ordered Sn2.5Ge0.5N4 (Pm) / MS2 / electron effective mass 0.12 m_e
ordered Na0.5Li0.5GaTe2 (I-4) / LDA (remark: doubtful) / electron effective mass 0.21 m_e
ordered Ge0.5Sn2Si0.5N4 (Pm) / r2SCAN / electron effective mass 0.19 m_e
ordered W0.5Mo0.5Se2 (Pmma), ultrathin sheet, 1 monolayer / optB88-vdW / electron effective mass 0.47 m_e